According to transition-state theory on RPBE with PBEsol's prefactor, a single Mg adatom at a close-packed step on vicinal Nb(110) (remark: the same calculation in r2SCAN+rVV10 missed its lab check on barriers; the slab's magnetism may be an artefact) has a single-path rate of adatom descent at the step via the hopping mechanism at 25 °C of 55000 s⁻¹, a single-path rate of adatom descent at the step via the hopping mechanism at 100 °C of 1.9e+06 s⁻¹, a single-path rate of adatom descent at the step via the hopping mechanism at 250 °C of 1.1e+08 s⁻¹ and a single-path rate of adatom descent at the step via the hopping mechanism at 400 °C of 1.1e+09 s⁻¹.
According to transition-state theory on r2SCAN+rVV10 with PBEsol's prefactor, an adsorbed Zn monomer at a type-B step (triangular microfacet) on Rh(111) (remark: this method missed its lab check on barriers; the slab's magnetism may be an artefact) has a single-path rate of adatom descent at the step via the hopping mechanism at 25 °C of 110000 s⁻¹, a single-path rate of adatom descent at the step via the hopping mechanism at 100 °C of 3.2e+06 s⁻¹, a single-path rate of adatom descent at the step via the hopping mechanism at 250 °C of 1.6e+08 s⁻¹ and a single-path rate of adatom descent at the step via the hopping mechanism at 400 °C of 1.3e+09 s⁻¹.
At the transition-state theory on RPBE with PBEsol's prefactor level, a single Ir adatom at a close-packed step on vicinal V(110) (remark: the same calculation in r2SCAN+rVV10 missed its lab check on barriers) shows a single-path rate of adatom descent at the step via the hopping mechanism at 25 °C of 1.1e-16 s⁻¹, a single-path rate of adatom descent at the step via the hopping mechanism at 100 °C of 4.8e-11 s⁻¹, a single-path rate of adatom descent at the step via the hopping mechanism at 250 °C of 0.00013 s⁻¹ and a single-path rate of adatom descent at the step via the hopping mechanism at 400 °C of 0.49 s⁻¹.
According to transition-state theory on PBEsol with r2SCAN+rVV10's prefactor, a single rhodium adatom at an A-type step, with its square microfacet, on Re(0001) (remark: the same calculation in r2SCAN+rVV10 missed its lab check on barriers) has a single-path rate of adatom descent at the step via the hopping mechanism at 25 °C of 0.0018 s⁻¹, a single-path rate of adatom descent at the step via the hopping mechanism at 100 °C of 2.1 s⁻¹, a single-path rate of adatom descent at the step via the hopping mechanism at 250 °C of 6700 s⁻¹ and a single-path rate of adatom descent at the step via the hopping mechanism at 400 °C of 590000 s⁻¹.
According to transition-state theory on PBEsol with r2SCAN+rVV10's prefactor, a single Al adatom at a close-packed step on vicinal Pt(100) (remark: the same calculation in r2SCAN+rVV10 missed its lab check on barriers) has a single-path rate of adatom descent at the step via the hopping mechanism at 25 °C of 7.1e-10 s⁻¹, a single-path rate of adatom descent at the step via the hopping mechanism at 100 °C of 1.9e-05 s⁻¹, a single-path rate of adatom descent at the step via the hopping mechanism at 250 °C of 2.2 s⁻¹ and a single-path rate of adatom descent at the step via the hopping mechanism at 400 °C of 1400 s⁻¹.
At the transition-state theory on r2SCAN+rVV10 level, a single bismuth adatom at an A-type step, with its square microfacet, on Os(0001) (remark: this method missed its lab check on barriers; only a scale, as the barrier is under 3 kT) shows a single-path rate of adatom descent at the step via the hopping mechanism at 400 °C of 6.9e+10 s⁻¹.